DFT results

formula  space group  case  theory  remark  initial slope dρ_H/dB of the ordinary Hall resistivity for B ∥ a at 295 K (negative if electron-like) [×10⁻¹⁰ m³/C]  ordinary part of the weak-field Hall coefficient at 295 K for H//c (RH < 0 if electron-like) [×10⁻¹⁰ m³/C]  295 K ordinary Hall coeff. (low field, avg. over directions, − for electrons, + for holes) [×10⁻¹⁰ m³/C]
titanium osmium phosphide TiOsP  P6̄2m  r2SCAN structure  PBEsol + Boltzmann transport with a constant relaxation time  the same calculation in r2SCAN missed its lab check on Hall coefficients for a constant mean free path; a component's sign depends on the scattering that is assumed; so anisotropic that a polycrystal's value can lie far from the mean  -1.65  9.33  2.01